With CAM-B3LYP, we obtain for tetragonal Cd2AsI in No. 122 (at 2 GPa) (remark: without LO-TO splitting) a maximum zone-center phonon frequency (no LO-TO splitting) of 264 cm⁻¹.